First-principles data

compound, symmetry, case, functional, remark, result
LiNbO2, P63/mmc, +1.6% biaxial strain in the (11-20) plane, DFT-PBEsol, -, total energy per atom referenced to zero strain 4.735 meV per atom; mean in-plane stress σ∥ (positive = tensile) 5.399 GPa
Ta3Pd2, No. 139, (001) plane strained biaxially by -2%, r2SCAN-L, doubtful, total energy per atom referenced to zero strain 10.94 meV per atom
Al2TeSe4, No. 87, uniaxially strained by -2% along [110], DFT-PBEsol, -, total energy per atom referenced to zero strain 1.282 meV per atom; uniaxial normal stress (compression negative) -0.837 GPa
TlHfS2Cl, P21/m, +1.5% uniaxial strain along [010], DFT-PBEsol, -, total energy per atom referenced to zero strain 1.410 meV per atom; uniaxial normal stress (compression negative) 1.181 GPa
KTaAs2, No. 122, (001) plane strained biaxially by +1.6%, DFT-r2SCAN, -, total energy per atom referenced to zero strain 1.779 meV per atom; mean in-plane stress σ∥ (positive = tensile) 0.532 GPa
CsPbInCl6, No. 149, uniaxially strained by -0.8% along [11-20], DFT-PBEsol, -, total energy per atom referenced to zero strain 0.063 meV per atom; uniaxial normal stress (compression negative) -0.071 GPa
Cs3RbTe2, P-4m2, +0.75% biaxial strain in the (001) plane, r2SCAN+D3(BJ), -, total energy per atom referenced to zero strain 0.361 meV per atom; mean in-plane stress σ∥ (positive = tensile) 0.135 GPa
ZrTi2AgN, No. 123, uniaxially strained by -1% along [110], PET-OMAD-S (machine-learned potential), -, total energy per atom referenced to zero strain 1.099 meV per atom; uniaxial normal stress (compression negative) -2.305 GPa
Pd2Ag2Al, No. 139, shear strain of +1.5% between the [100] and [001] directions, EAM (force field), doubtful: it relaxed to a cell whose proportions differ from the given one's by over 8%, total energy per atom referenced to zero strain 0.605 meV per atom; shear stress 0.801 GPa
monoclinic NiP2, -, "biaxially strained by +3% in the (010) plane, cell otherwise fixed", DFT-PBEsol, -, total energy per atom referenced to zero strain 22.18 meV per atom; mean in-plane stress σ∥ (positive = tensile) 7.916 GPa
SiN2, Pa-3, "+1.5% uniaxial strain along [110], other dimensions held", MACE-MPA-0+D3(BJ) (machine-learned potential), -, total energy per atom referenced to zero strain 3.204 meV per atom; uniaxial normal stress (compression negative) 9.020 GPa
alpha-BeO, -, shear strain of +1.8% between the [0001] and [1-100] directions, DFT-r2SCAN, -, total energy per atom referenced to zero strain 1.022 meV per atom; shear stress 2.638 GPa
zinc-blende MgSe, No. 216, (001) plane strained biaxially by -1.2%, DFT-r2SCAN, -, total energy per atom referenced to zero strain 1.239 meV per atom; mean in-plane stress σ∥ (positive = tensile) -0.606 GPa
GaAl4N5, Imm2, -0.5% uniaxial strain along [100], PET-OMAD-S (machine-learned potential), -, total energy per atom referenced to zero strain 0.272 meV per atom; uniaxial normal stress (compression negative) -1.559 GPa
PbCl2, P21/m, +1.5% biaxial strain in the (100) plane, DFT-PBEsol, -, total energy per atom referenced to zero strain 1.237 meV per atom; mean in-plane stress σ∥ (positive = tensile) 0.443 GPa
ordered MgS0.25Te0.75, No. 8, (001) plane strained biaxially by +2%, PET-OMAD-S (machine-learned potential), -, total energy per atom referenced to zero strain 3.500 meV per atom; mean in-plane stress σ∥ (positive = tensile) 0.913 GPa
YPd2Ge2, No. 139, uniaxially strained by -0.5% along [100], PET-OMat-S (machine-learned potential), -, total energy per atom referenced to zero strain 0.133 meV per atom; uniaxial normal stress (compression negative) -0.446 GPa
R-Nb2O5, C2/m, -1% uniaxial strain along [010], MACE-MPA-0+D3(BJ) (machine-learned potential), -, total energy per atom referenced to zero strain 0.778 meV per atom; uniaxial normal stress (compression negative) -1.738 GPa
ordered Mg0.4Zn0.6S0.6Te0.4, No. 160, uniaxially strained by -1% along [1-100], AM05, -, total energy per atom referenced to zero strain 0.490 meV per atom; uniaxial normal stress (compression negative) -0.619 GPa
Ti2GaN, No. 166, shear strain of +0.75% between the [1-100] and [0001] directions, PET-OMat-S (machine-learned potential), -, total energy per atom referenced to zero strain 0.216 meV per atom; shear stress 0.663 GPa
K2CaCl4, No. 12, (010) plane strained biaxially by -1%, DFT-r2SCAN, -, total energy per atom referenced to zero strain 0.665 meV per atom; mean in-plane stress σ∥ (positive = tensile) -0.384 GPa
Heusler FeCo2Ge, No. 225, uniaxially strained by +1.2% along [110], SevenNet-0 (machine-learned potential), -, total energy per atom referenced to zero strain -1.995 meV per atom; uniaxial normal stress (compression negative) -0.520 GPa
GaAl2PAs2, No. 119, uniaxially strained by -1% along [001], GFN1-xTB (tight binding), -, total energy per atom referenced to zero strain 0.374 meV per atom; uniaxial normal stress (compression negative) -0.541 GPa
zinc-blende HgSe, -, "biaxially strained by -3% in the (111) plane, cell otherwise fixed", WC, -, total energy per atom referenced to zero strain 20.52 meV per atom; mean in-plane stress σ∥ (positive = tensile) -3.935 GPa